## Ge dangling bond (backed by two Ge and one Si) with added H near the interface of SiO2 on relaxed Si0.25Ge0.75(001), in the Si$_{0.25}$Ge$_{0.75}$, 0.5 Å away from interface 2
HSE06 hybrid DFT results
remark: one site in one model; a lower structure may be missing; this method missed its lab check
binding energy (positive if bound) relative to interstitial H 8.6 Å into the Si0.25Ge0.75 (Fermi level at the VBM of Si0.25Ge0.75): 2.15 eV
binding energy (positive if bound) relative to interstitial H 8.6 Å into the Si0.25Ge0.75 (Fermi level at mid-gap of Si0.25Ge0.75): 2.03 eV
binding energy (positive if bound) relative to interstitial H 8.6 Å into the Si0.25Ge0.75 (Fermi level at the CBM of Si0.25Ge0.75): 1.20 eV